Simulation summary

According to HSE06, the hydrogen interstitial (H_{i}) in molybdenite (MoS2) (P63/mmc) (net spin moment: 0 μB for charge +1, 1 μB for charge 0) (remark: such values missed their lab check) has a relaxation energy (charge +1, from the geometry of charge 0) of 0.72 eV and a relaxation energy (charge 0, from the geometry of charge +1) of 0.33 eV.
At the HISS level, a platinum–fluorine defect pair (Pt_{Si}–F_{i}) in c-Si (spin state with total moment 0 μB for defect charge +1 and 1 μB for defect charge 0, metastable form of the defect at charge 0) (remark: it has rearranged away from the named sites; such values missed their lab check) shows a relaxation energy (charge +1, from the geometry of charge 0) of 0.10 eV, a Huang Rhys factor (charge +1, from the geometry of charge 0) of 6.5, an effective phonon energy (charge +1, along the +1/0 configuration coordinate) of 15 meV, a relaxation energy (charge 0, from the geometry of charge +1) of 0.09 eV, a Huang Rhys factor (charge 0, from the geometry of charge +1) of 6.1 and an effective phonon energy (charge 0, along the +1/0 configuration coordinate) of 15 meV.
According to r2SCAN, Re on Zn's site in wurtzite ZnO (P63mc) (net spin 2 μB at charge +3 and 3 μB at charge +2) (remark: from an extrapolated curve; such values missed their lab check) has a relaxation energy (charge +2, from the geometry of charge +3) of 0.92 eV and a Huang Rhys factor (charge +2, from the geometry of charge +3) of 39.
According to HSE06, a scandium substitutional on cerium (Sc_{Ce}) in fluorite CeO2 (net spin moment: 2 μB for charge +1, 1 μB for charge 0) (remark: the same atoms are lower as another defect; such values missed their lab check) has a relaxation energy (charge +1, from the geometry of charge 0) of 0.87 eV, a Huang Rhys factor (charge +1, from the geometry of charge 0) of 26, an effective phonon energy (charge +1, along the +1/0 configuration coordinate) of 30 meV, a relaxation energy (charge 0, from the geometry of charge +1) of 1.37 eV, a Huang Rhys factor (charge 0, from the geometry of charge +1) of 38 and an effective phonon energy (charge 0, along the +1/0 configuration coordinate) of 33 meV.